Simulation summary

Within a mean-field microkinetic model on r²SCAN+rVV10//rev-vdW-DF2 (worse than guessing on published processes), thermal ALD of Mo on Mo(321) using Mo(N(CH3)2)4 and HCOOH (doses: 10 Pa for 2 s then 100 Pa for 10 s, with 5 s purges) (remark: this model missed its lab check; every site acts as a step edge in the model; the model has no sink for the precursor's carbon, so any that stays limits growth; saturation is unsure, as dense layers rebuild the surface; no growth of Mo, with solid C favoured; that may be false, as this functional puts deposition too far uphill) is found to have a net Mo growth per cycle (100 °C) of 0.00 atoms/nm² and a net Mo growth per cycle (200 °C) of 0.00 atoms/nm².
Within a mean-field microkinetic model on RPBE//rev-vdW-DF2 (worse than guessing on published processes), thermal atomic layer deposition of Mo3Si from MoO2Br2 followed by SiH3Cl on the Si-terminated Mo3Si(110) surface (doses: 10 Pa for 2 s then 100 Pa for 10 s, with 5 s purges) (remark: this model missed its lab check; some by-products' volatility is assumed; saturation is unsure, as dense layers rebuild the surface; no growth of Mo3Si, with solid SiO2 favoured; that may be false, as this functional puts deposition too far uphill) is found to have a net Mo growth per cycle (100 °C) of 0.00 atoms/nm², a net Si growth per cycle (100 °C) of 0.00 atoms/nm², a net Mo growth per cycle (200 °C) of 0.00 atoms/nm², a net Si growth per cycle (200 °C) of 0.00 atoms/nm², a net Mo growth per cycle (300 °C) of 0.00 atoms/nm² and a net Si growth per cycle (300 °C) of 0.00 atoms/nm².
thermal ALD of MoSi2 on Si-terminated hexagonal MoSi2(10-11) from MoCl5, then SiH3Cl (doses: 10 Pa for 2 s then 100 Pa for 10 s, with 5 s purges) was studied in a mean-field microkinetic model on RPBE//rev-vdW-DF2 (worse than guessing on published processes) (remark: this model missed its lab check; some by-products' volatility is assumed; saturation is unsure, as dense layers rebuild the surface; etching; that may be false, as this functional puts deposition too far uphill; the amount may depend on the film's assumed reach), where its net Mo growth per cycle (400 °C) equals -5.0 atoms/nm² and its net Si growth per cycle (400 °C) equals -10 atoms/nm².